α-cristobalite SiO2(101) surface with 4.9 single silanol groups/nm², reaction OH* + tBuOH → OtBu* + H2O (surface group's replacement), A_cell = 1.63 nm² by HSE06-D3(BJ)//r2SCAN+rVV10 => lowest unoccupied level of the slab (after the step, with any gaseous product gone, relative to vacuum) -1.14 eV
aqueous cleavage of the Si-O bond of Si(SiH3)3-OH (a cluster model of silicon) by F⁻, 3 additional explicit H₂O, etchant at 1 mol L⁻¹, associative reaction path by r2SCAN-D4/SMD//B3LYP-D4 (remark: this method missed its lab check; the change with temperature is unreliable; rough, as its top isn't a saddle) => log10 of the Eyring rate per bond in s⁻¹ (80 °C, 1 mol/L of etchant) -0.4
cubic Al3 Ga1 P4 (P-43m), palladium dopant on a gallium site, ordered alloy by r2SCAN with HSE06 band edges => lowest stable charge -2 e
V_O near an interface of HfO2/SiO2/Si(110), 0.2 Å into the amorphous SiO2 from interface 1, the upper (110) face of Si against SiO2, at a site bonded to 2 Si, Fermi level at the VBM of Si, against O2 molecules by r2SCAN meta-GGA (remark: one site in one model; not checked against measurements) => formation energy (charge +1) 7.15 eV, formation energy (charge 0) 4.45 eV, formation energy (charge -1) 7.15 eV
aqueous In-O scission with OH⁻ as the etching species (InF2(H2O)-OIn(OH)2(H2O) cluster for In2O3), hydrolytic pathway, 1 M etchant, 3 added explicit waters by ωB97M-V/SMD//B3LYP-D4 (remark: this method missed its lab check; the change with temperature is unreliable; the metal has fewer neighbors than in many solids, so may react far more easily than its film; the metal may hold too few waters; ωB97M-V's barriers on metals are below measured ones; forms with a further bridge, which can be much lower, were left out) => Gibbs energy barrier at 80 °C (largest rise from the reactants or any minimum reached first) 32.1 kJ/mol, log10 of the Eyring rate per bond in s⁻¹ (80 °C, 1 mol/L of etchant) 8.1
reaction Ir(hfac)(CO)2(g) + 1/2 N2H4(g) → Ir(s) + 2 CF3CHO(g) + HCN(g) + 2 CO(g), hfac: hexafluoroacetylacetonate by CCSD(T) with measured sublimation enthalpies => reaction enthalpy at 298 K 2.16 eV
reaction RuCp2* → Ru(Cp)* + (Cp)* on Ru(10-15) precovered with 11.8 H per nm², slab cell with a surface area of 1.69 nm² by harmonic transition-state theory on RPBE//rev-vdW-DF2 (remark: an adsorbate's ring lies on the surface, and has nearly left its metal; may be too fast, as any rise to the separated fragments isn't counted; the reactant is unbound in this method, so this means little) => log10 of the forward rate constant in s⁻¹ (200 °C) 12.6, log10 of the forward rate constant in s⁻¹ (300 °C) 12.7, log10 of the forward rate constant in s⁻¹ (400 °C) 12.8
isolated slab with 6 metal-atom layers built from bulk P42/nmc HfO2 in the (001) orientation, indexing cell 3.6 Å × 3.6 Å × 5.2 Å, HF uptake of 1 per 25 Å² per side by LDA on r2SCAN+rVV10 geometries (remark: not checked against measurements; the film left that phase as it relaxed, and what it became depends on the search; the bare film is only metastable) => energy change from the bare film (per HF taken up, negative if favorable) -3.177 eV
As substituting for Si at the Σ9 (221)[1-10] symmetric tilt grain boundary in diamond-cubic Si, substituting for Si 0.3 Å from the boundary plane, charge +1, one solute atom per 1.33 nm² by r2SCAN meta-GGA (remark: not checked against measurements; no finite-size charge correction) => segregation energy from a substitutional site in bulk Si (negative if bound) -0.08 eV
near-interface V_O, SiO2 on Si-strained Si0.5Ge0.5(001), 5.7 Å into the amorphous SiO2 from interface 1, total charge 0, reaction: Si-Si + H2 → Si-H + H-Si by r2SCAN meta-GGA (remark: one path at one site in one model; not checked against measurements) => energy of the transition state relative to the neutral site alone and H2 in the gas 2.23 eV, energy of the final state relative to the neutral site alone and H2 in the gas -1.17 eV
single Pb atom adsorbed on clean TiN(100) by transition-state theory on RPBE with r2SCAN+rVV10's prefactor (remark: the same calculation in r2SCAN+rVV10 missed its lab check on barriers; the program warned about an electronic state) => rate per path of hopping in the easiest direction (25 °C) 6300 s⁻¹, rate per path of hopping in the easiest direction (100 °C) 280000 s⁻¹, rate per path of hopping in the easiest direction (250 °C) 2.2e+07 s⁻¹, rate per path of hopping in the easiest direction (400 °C) 2.4e+08 s⁻¹
cubic Al1 As1 (F-43m), substitutional Si on the Al site at the Al-core 30° Shockley partial, Burgers vector 1/6⟨112⟩, line along ⟨110⟩, glide plane (111), core structure: glide set, with its core atoms paired along the line, one defect per 16.1 Å of line by HSE06 on r2SCAN geometries (remark: not checked against measurements) => most stable charge state (at the core, Fermi level at mid-gap) 1 e, most stable charge state (in the bulk, Fermi level at mid-gap) 1 e